Calculations on near-interfacial In_i defect in an a-HfO₂/a-InGaZn₄O₇ stack (6.0 Å into the amorphous HfO2 from interface 1, bonded to 6 O at charge +3, bonded to 1 Hf + 3 O at charge +1) with HISS (remark: one site in one model; one charge is only metastable; not converged with the cell's size; the same calculation in HSE06 missed its lab check) yield a transition level above valence band of amorphous InGaZn4O7 (+3/+2) of 4.64 eV and a transition level above valence band of amorphous InGaZn4O7 (+2/+1) of 4.01 eV.